chromium difluoride in P42/mnm
functional: the RPA on the spins' coupling (on r²SCAN+U's orbitals)
E_AFM − E_FM (RPA): -8 meV per magnetic atom